diamond cubic silicon, Ru at an interstitial site, charge q = 0, 2S = 2
functional: HSE06
remark: from a small supercell, whose images affect the defect strongly
d(Ru–Si) for the 4 closest Si atoms: 2.44 angstrom
Ru–Si bond-stretching force constant (4 nearest Si neighbours): 4.3 eV/Å²
interatomic distance r between Ru and its 5th–10th closest Si atoms: 2.72 angstrom
Ru–Si stretching force constant for the 5th to 10th nearest Si atoms: 1.5 eV/Å²

strontium and molybdenum co-doped tetragonal-phase HfO2 (P42/nmc), at 6.25% and 6.25% of cation sites, respectively, unstressed, disorder represented by a single Hf28Sr2Mo2O64 quasirandom cell
functional: HSE06
remark: not checked against measurements; the tetragonal cell is distorted, and is tetragonal only on average
tr(ε_∞)/3: 4.46

an O vacancy near the interface of HfO2 on GaN(0001), 0.8 Å into the amorphous HfO2 from interface 1, the Ga face, (0001), of GaN against HfO2, total charge +1, reaction: H in the O vacancy → the vacancy + H on a nearby anion
functional: r2SCAN
remark: one path at one site in one model; the products have a lower arrangement; only H's modes are counted; not checked against measurements
ZPE(TS) − ZPE(initial state), H isotope: -0.049 eV
zero-point correction to the forward migration or reaction barrier for ²H: -0.034 eV
zero-point energy correction to the reverse barrier for hydrogen: -0.153 eV
zero-point correction to the reverse barrier with deuterium: -0.108 eV
reaction ZPE change, products minus reactants, with ¹H: 0.105 eV
reaction-energy shift from zero-point motion for ²H: 0.074 eV

HF-induced splitting of In(OH)2(H2O)-AsH2 (InAs model cluster) at its In–As bond under aqueous conditions, 4 additional explicit waters, etchant concentration 1 mol/L, via initial coordination of the entering group to the metal
functional: ωB97M-V/C-PCM//B3LYP-D4
remark: this method missed its lab check; includes the metal's uptake of water; the metal may hold too few waters
free energy of the pre-reaction complex with respect to the isolated reactants at 25 °C: -34.7 kJ mol⁻¹
relative Gibbs energy of intermediate 1 (bond intact, new group other than H2O on the metal center, 25 °C, separated reactants = 0): -7.0 kJ mol⁻¹
free energy at 25 °C of the second activated complex (3 hydrogen transfers) relative to the sum of the individual reactant free energies: 60.5 kJ mol⁻¹
free energy of intermediate 2, with the bond unbroken and a new non-aqua ligand on the metal centre, relative to the isolated reactants at 25 °C: 3.8 kJ mol⁻¹
TS3 free energy vs. free reactants (In-As bond rupture, 25 °C): 8.6 kJ mol⁻¹
G_rel of the product complex (25 °C, reference: infinitely separated reactants): -4.0 kJ mol⁻¹

alpha-cristobalite SiO2 (101) surface bearing 4.9 F per square nanometre, etch step (*O)2SiF2 + F(g) → (*O)SiF3 + *O• (F• breaking the Si-O back bond, from the Si side; once the site has reacted with 1 HF), 1.63 nm^2 surface supercell
functional: transition-state theory on r2SCAN+rVV10
remark: this method missed its lab check on barriers; a barrierless path may exist; semilocal DFT tends to lower or remove radicals' barriers
log10 of the unimolecular rate constant in s⁻¹ at 25 °C, adsorbed state to transition state: 11.1
log10 of the unimolecular rate constant in s⁻¹ at 250 °C, adsorbed state to transition state: 11.5
log10 of the unimolecular rate constant in s⁻¹ at 600 °C, adsorbed state to transition state: 11.7

amorphous InGaZnO4 slab bearing 6.9 OH per square nanometer of surface, band of the rock of CH3 bonded to C (mixed with the O-C stretch of CH2 bonded to C and O; C-C stretch of CH3 bonded to C; the 2nd highest in wavenumber of 3 such; 3 modes per cell) at the reacting site after the step O-H* + Si(OEt)4 → O-Si(OEt)3* + EtOH, supercell cross-section 1.2 nm²
functional: rev-vdW-DF2
remark: not checked against measurements; one small patch, and a learned potential made the glass; the product may have lower forms
IR band intensity per simulation cell (electric field along the surface normal): 6.3 km/mol

Al(C2H5)3* → Al(C2H5)2* + C2H5* on Al-terminated θ-CuAl2(001) with 6.2 preadsorbed I atoms per nm², cell cross-section 1.46 nm^2
functional: harmonic transition-state theory on r2SCAN+rVV10//rev-vdW-DF2
remark: the same calculation in rev-vdW-DF2 missed its lab check on clean surfaces' barriers; may be too fast, as any rise to the separated fragments isn't counted
log10 of the forward rate coefficient in s⁻¹ at 200 °C: -1.1
log10 of the forward rate coefficient in s⁻¹ at 300 °C: 1.0
log10 of the forward rate coefficient in s⁻¹ at 400 °C: 2.4
common logarithm of the reaction probability per surface collision from the gas phase at 300 °C, layer blocking not included: -11.1

CH3 adsorbed on a (111) iridium surface already carrying 3.1 acetylacetonate groups per square nanometer, 1.61 nm² cell, acac: acetylacetonate
functional: r2SCAN+rVV10//rev-vdW-DF2
remark: the same calculation in rev-vdW-DF2 missed its lab check on clean surfaces; the layer rearranges into a higher form than its reference, and a lower one may exist; the layer has a lower arrangement that the search missed; the search may have missed a lower arrangement of the layer
E_ads (negative if bound): -1.65 eV

amorphous ternary oxide containing indium and gallium in a mole ratio of 2 to 1, O atom (bonded to 1 In and 3 Ga at 1.95 to 2.34 Å), non-defective cell, melt-quench realization 3
functional: LAK on r2SCAN geometries
remark: such values missed their lab check; a learned potential made the glass; the sign means little, as η is near 1
nuclear quadrupole coupling constant C_Q of ¹⁷O: 2.13 MHz

the aqueous cleavage of the Si-Br bond of Si(SiH3)3-Br (a cluster model of silicon after a halogen's etch) by OH⁻, no further explicit waters, etchant at 1 mol/L, direct path with no adduct
functional: ωB97M-V/SMD//B3LYP-D4
remark: this method missed its lab check; no saddle was found, so a constrained structure stands in for it; with so few waters the separated reactants lie too high, so the etchant seems too reactive
ΔG_TS vs. isolated reactants (Si–O formation + Si–Br scission, T = 25 °C): 19.0 kJ mol⁻¹

reaction Hf(N(CH3)2)2Cp(NH)* → Hf(N(CH3)2)2CpN* + H* on Hf/N-terminated HfN(100)
functional: r2SCAN+rVV10//rev-vdW-DF2
remark: this method puts whole depositions too far uphill
energy change of the surface reaction, each species adsorbed on its own: 0.25 eV

bare W(110), band of the symmetric C-H stretch of CH3 bonded to C (2 modes per cell) at the reacting site after the step Ru(dmbd)(CO)3 → Ru(dmbd)(CO)2* + CO* (dmbd = 2,3-dimethylbutadiene), 1.1 nm² cell
functional: r2SCAN+rVV10
remark: such values missed their lab check in r2SCAN+rVV10; the product may have lower forms
mean harmonic wavenumber weighted by IR intensity: 3002 cm^-1
anharmonic wavenumber ν̃_anh (Morse approximation): 2871 cm^-1
ν̃_harm with H replaced by ²H: 2160 cm^-1

amorphous multicomponent oxide with In, Ga and Zn cations in a mole ratio of 1:3:6, O vacancy with one H 2.4 Å away (charge 0; as H on metal; the missing O was bonded to 1 Ga and 2 Zn; the metals nearest to the vacant site are Zn at 1.6 Å, Ga at 1.8 Å, Ga at 2.7 Å, Zn at 2.9 Å and Zn at 3.4 Å)
functional: LAK on r2SCAN geometries
remark: not checked against measurements; a learned potential made the glass; this form is never the stable one in HSE06
second-moment width √M_2 of the full In, Ga and H ESR hyperfine envelope: 42.1 mT
standard deviation of the full EPR spectrum due to In, Ga and H hyperfine splittings excluding the largest-contributing nucleus: 8.2 mT
normalized participation ratio of the spin density (~150-atom cell): 0.059

hydroxylated monoclinic HfO2(-111) surface (2.3 terminal OH/nm², 2.3 bridging OH/nm²), Hf atom (in C6H17HfN3; bonded to 3 N and C, and to 2 O of the surface) of the adsorbed product of the step O-Hf(NMe2)3* + O → O-Hf(NMe2)2(NMeCH2)* + OH (earlier: Hf(NMe2)4 binds at O-H and loses NMe2 as HNMe2), adsorption density 0.76 nm⁻²
functional: r2SCAN+rVV10
remark: the product may have lower forms
d_min(Hf–N): 2.06 angstrom
largest bonded Hf–N distance: 2.25 angstrom
bond length d(Hf-C): 2.50 angstrom
shortest adsorbate–surface Hf–O distance: 1.93 angstrom
d_max(Hf–O) to the surface: 2.20 angstrom
perpendicular height above the outermost heavy atom of the adsorbate-free substrate: 0.9 angstrom

4H-silicon carbide in No. 186, complex formed by an As dopant on a Si site and a Ti dopant on a Si site, 4H polytype, charge 0, spin 1/2, on the hexagonal site of Si and the quasi-cubic site of Si, about Cs symmetry, nucleus: Ti with 4 C at 2.01 to 2.13 Å, part of the defect and with the most spin
functional: r2SCAN on HSE06 geometries
remark: not checked against measurements
nuclear quadrupole coupling constant C_Q of ⁴⁷Ti: -26.2 MHz

one W atom inserted into an a-C:H network containing 36% hydrogen, mean over the most stable site of each cell
functional: r2SCAN+rVV10 on r2SCAN geometries
remark: not checked against measurements; the glass is a bond-switching model; an electronic state is unsure; inside a band
charge-state transition level (2+/+) referenced to the VBM: -1.13 eV

hexagonal gallium(III) nitride, Rh dopant on a Ga site, charge 0, spin 1, about C3v symmetry, nucleus: Ga with 4 N at 1.94 to 1.96 Å, 3.15 Å from the atom with the most spin, mean of 3 alike
functional: HSE06
remark: the isotropic part lacks core polarization
Fermi contact term for ⁶⁹Ga: -12.2 MHz
⁶⁹Ga anisotropic hyperfine parameter b (A∥ = a + 2b): 0.60 MHz

reaction H2* → 2 H* on Al-terminated Al3Ti(110) precovered with 21.4 H per nm², cell cross-section 1.4 nm^2
functional: optB88-vdW//rev-vdW-DF2
remark: the same calculation in rev-vdW-DF2 missed its lab check on clean surfaces' barriers; the barrier may be too high, as the path starts above the reactants' lowest state; the layer rearranges into a higher form than its reference, and a lower one may exist; DFT didn't follow the whole path
activation energy (E_a) relative to the adsorbed reactant state: 1.64 eV
transition-state energy relative to the gas-phase reactant: 1.54 eV

the aqueous half-reaction [WOF4(OH)]⁻ + e⁻ ⇌ [WOF4(OH)]²⁻
functional: ωB97M-V/C-PCM//B3LYP-D4 with no outer waters and a literature proton hydration energy
remark: the same calculation in ωB97M-V/SMD missed its lab check
standard potential E° vs. SHE: -0.59 V

P21/c HfO2 with 6.25% of the cations replaced by Gd, charge-balanced by O vacancies at 1.56% site concentration, Hf30Gd2O63 SQS supercell, one configuration, matched to the polar phase's (111) plane at +1% biaxial strain, own lowest-energy orientation
functional: HSE06 on r2SCAN+rVV10 geometries
remark: not checked against measurements; the monoclinic phase is strongly distorted; 4f levels left out
highest occupied electronic level measured from that of the polar Pca2_1 film, with energies lined up at the anions: -0.09 eV
conduction band edge relative to that of the polar Pca21 film, with levels aligned at the anions: 0.56 eV

ordered Ga0.5Al0.5Sb in No. 115, Mn dopant on a Ga site, ordered alloy, elemental reference states for all atomic chemical potentials
functional: rev-vdW-DF2 with HSE06 band edges
remark: not checked against measurements
formation energy with the Fermi level at midgap: 1.18 eV
favoured charge state with the Fermi energy at the middle of the band gap: -1 e

boron nitride (BN) in No. 216, complex formed by a Be dopant on a B site and a Be dopant on a B site, net charge 0 e
functional: r2SCAN
remark: such values missed their lab check, which had only other elements; the ground state's spin is unsure
initial-state chemical shift of the B 1s binding energy with respect to the defect-free host, averaged over 2 atoms located 2.2 Å from the center of the defect: -0.52 eV
B 1s initial-state CLS (binding-energy scale, perfect-crystal reference) of one atom at a distance of 2.9 Å from the defect centre: -0.35 eV
initial-state chemical shift of the B 1s binding energy with respect to the defect-free host, averaged over 3 atoms located 3.3 Å from the center of the defect: -0.28 eV
B 1s initial-state CLS (binding-energy scale, perfect-crystal reference) of one atom at a distance of 3.4 Å from the defect centre: -0.28 eV

amorphous multicomponent oxide with In, Ga and Zn cations in a mole ratio of 3:2:1, O atom (bonded to 3 In and 1 Ga; 3.94 Å from the defect) at interstitial H (charge -1; as a hydroxyl; nearest metals Ga at 2.4 Å, In at 2.8 Å, Zn at 2.9 Å, Zn at 3.0 Å and Ga at 3.6 Å)
functional: LAK on r2SCAN geometries
remark: such values missed their lab check; a learned potential made the glass; it may ionize in a larger cell; metals trap two of the electrons, and in HSE06 such forms are almost never as stable as charge +1; includes a lasting rearrangement of the glass
nuclear quadrupole coupling constant C_Q of ¹⁷O: -2.09 MHz

the aqueous oxidation of the Si-H bond of SiH-H on an edge of a ten-atom cage cut from silicon and capped with H, as on a (100) face (a cluster model of silicon) by H2O2 with HF, 3 further explicit waters, etchant at 1 mol/L, its parts already together, one-step oxidation
functional: ωB97M-V/SMD//B3LYP-D4
remark: this method missed its lab check; the change with temperature is unreliable
ΔG‡(80 °C, largest rise from reactants or any earlier minimum): 148.3 kJ mol⁻¹
log₁₀(k_TST/s⁻¹) per bond (80 °C, [preassociated etchant] = 1 M): -9.1

transition state for diffusion of Cl into the Si-terminated C49-TiSi2(021) surface, axes a < c < b, 1.2 Cl atoms/nm², between its most stable site up to 2.37 Å deep and that 2.37 to 4.73 Å deep
functional: rev-vdW-DF2
remark: the real surface would probably be partly covered by its own adatoms; the saddle leads to a state with a displaced host atom
maximum relaxation distance of any host atom: 1.20 angstrom
energy cost of distorting the host lattice: 4.75 eV

cyclo[C(CH2CH3)CH2CH2CH2CH2]* on Al/Ru-terminated RuAl(110)
functional: rev-vdW-DF2
remark: this method missed its lab check; some starts fell apart, so it may be short-lived
energy of formation from CH4(g) and H2(g): 4.50 eV

bare θ-TaN(0001), Ta-terminated, etch step O3(g) → O (on 3 Ta) + O2 (near the surface, with no covalent bond to it) (O3 breaking its O-O bond), 0.89 nm^2 surface supercell
functional: r2SCAN+rVV10
remark: its electronic state is in doubt; the surface is metastable, as it has a lower form
ZPE correction to the reaction energy (separated reactants → product): 0.01 eV

slab model of the monoclinic HfO2 (001) surface (P21/c, free-standing, 6 cation layers), 2×1 surface cell, unpassivated surfaces, 1 Nb_Hf and 1 N_O co-doping per 53 Å² supercell, dopants in the central layers of the slab
functional: one-shot HSE06 on r2SCAN+rVV10 orbitals and geometries
remark: not checked against measurements
Nb doping energy relative to monoclinic NbON as reactant and monoclinic HfO2 as product: 0.585 eV per Nb

interstitial H near the interface of SiO2 on relaxed Si0.25Ge0.75(001), 0.4 Å into the Si0.25Ge0.75 from interface 1, bonded to 2 Si at charge +1, bonded to 1 Si at charge -1, Fermi level at the VBM of Si0.25Ge0.75, against H2 molecules
functional: r2SCAN
remark: one site in one model; not checked against measurements
E_form(q = +1): 0.83 eV
E_form(q = 0): 1.34 eV

CH3CHCH2–ScSi(010) adsorption system (scandium/silicon surface termination, Miller indices in the c < a < b setting)
functional: detailed balance with unit sticking on r2SCAN+rVV10//rev-vdW-DF2
remark: the same calculation in rev-vdW-DF2 missed its lab check on binding energies
log10(k_d/s⁻¹) for desorption at 200 °C: 7.6
log10(k_d/s⁻¹) for desorption at 300 °C: 9.2
log10(k_d/s⁻¹) for desorption at 400 °C: 10.4

hydroxylated α-phase Al2O3(0001) at 15.3 bridging OH per nm², reaction O-H* + O-Al(OiPr)2* → (O)2Al(OiPr)* + iPrOH (later ligand exchange; following O-H* + Al(OiPr)3 → O-Al(OiPr)2* + iPrOH; the grafted Al is bonded to one O and two OH of the surface), slab area 1.37 nm² per cell
functional: RPBE//r2SCAN+rVV10
remark: r2SCAN+rVV10 missed its lab check on barriers
energy barrier: 0.32 eV
activation barrier for the reverse reaction, starting from the adsorbed products: 0.71 eV
overall energy barrier including desorption (largest rise from any state to a subsequent one): 0.32 eV

reaction Zr(CH3O)(MeCp)2(CH3)* → Zr(MeCp)2(CH3)* + CH3O* on Si-terminated ZrSi2(021) (axes c < a < b)
functional: rev-vdW-DF2
remark: this method missed its lab check; an earlier saddle may be higher; only an estimate, as no saddle converged
activation energy (E_a) relative to the adsorbed reactant state: 0.86 eV
transition-state energy relative to the gas-phase reactant: -0.56 eV